Calculated properties

wurtzite GaN doped with 29.2% Sc on the cation sites, fully relaxed, single Ga34Sc14N48 SQS by DFT (PBEsol) (remark: the same calculation in r2SCAN+rVV10 missed its lab check) -> ordinary component of the high-frequency dielectric tensor, E ⊥ c 6.19, ε∞,∥ 6.39
Al on In's site near the interface of amorphous Al2O3 on amorphous In3GaZn2O8, 2.3 Å into the amorphous In3GaZn2O8 from interface 1 by hybrid DFT (HSE06) (remark: one site in one model; a metastable level; the glass itself may hold the carrier; this method missed its lab check) -> thermodynamic transition level ε(+1/0) relative to the valence band maximum of amorphous In3GaZn2O8 0.89 eV
dissociation of adsorbed CHNH2 into adsorbed CHNH and H on Ni(111) by RPBE//rev-vdW-DF2 -> forward activation barrier from the adsorbed reactant 0.98 eV
dissociation of adsorbed CH3CH(CH3)CH3 into adsorbed CH3C(CH3)CH3 and H on Ru(10-11) by rev-vdW-DF2 (remark: this method missed its lab check) -> forward activation barrier from the adsorbed reactant 0.67 eV, apparent activation barrier, referenced to the gas-phase reactant 0.11 eV
amorphous InGaZnO4 with 6.9 OH per nm², Cl atom (bonded to Al, and to Ga of the surface) of intact adsorbed AlCl3, coverage 0.86 per nm² by r2SCAN on r2SCAN+rVV10 geometries (remark: one small patch, and a learned potential made the glass; the surface is metastable, as it has a lower form; a bond of the surface opens) -> atoms-in-molecules (AIM) charge on Cl in the ground state -0.77 e, Bader charge on Cl in the core-hole state, including the charge of the hole -0.01 e, adsorbate Bader electron gain in the core-hole state (overstates charge transfer) 0.17
reaction SeCl(NCO)(g) + e⁻ → SeCl⁻(g) + NCO(g) by B2GP-PLYP-D3(BJ)//ωB97X-D3(BJ) (remark: not checked against measurements) -> thermodynamic threshold (T = 0 K) 0.17 eV
Co(0001) with 1.2 Br/nm² on the terrace, etch step *Co + *Br → CoBr(g) (the Co is an adatom, and takes Br from the terrace), periodic surface cell, 0.84 nm² in area by rev-vdW-DF2//r2SCAN+rVV10 (remark: not checked against measurements; the open-shell product is less sure) -> E_rxn to the isolated products 4.01 eV
4H-SiC, vacancy-vacancy pair (V(C)–V(C)), both defects at cubic (k) sites of the C sublattice, net magnetic moment 1 μB when the charge is +1 and 0 μB when it is 0 by hybrid DFT (HSE06) (remark: such barriers missed their lab check, and real ones can be far lower) -> Eb (Marcus), electron capture, q = +1 0.48 eV, classical thermal barrier for hole capture from the 1D configuration-coordinate model, starting charge state 0 1.43 eV, Marcus-theory energy barrier to hole capture, initial charge 0 0.73 eV